C-type (bixbyite) In2O3(111) without adsorbates, Cl atom (in Cl4Ta; bonded to Ta; one of 2 alike) of reacted TaCl5 (split into Cl4Ta (on In and O) and Cl (on In)), adsorption density 0.56 nm⁻² / r²SCAN+rVV10 (remark: other products may be lower) / bond length Cl-Ta 2.30 Å / height above the adsorbate-free surface's top heavy atom 3.7 Å